{"formula": "a Ga vacancy with added 3 H near the interface of Al2O3 on As-terminated In0.5Ga0.5As(001)", "case": "5.4 Å into the In0.5Ga0.5As from interface 1, the upper As-terminated (001) face of In0.5Ga0.5As against Al2O3", "xc": "TASK", "remark": "one site in one model; one charge is only metastable; the same calculation in HSE06 missed its lab check", "transition level above valence band of In0.5Ga0.5As (+2/+1) [eV]": -0.19, "transition level above valence band of In0.5Ga0.5As (+2/0) [eV]": -0.44, "transition level above valence band of In0.5Ga0.5As (+1/0) [eV]": -0.69}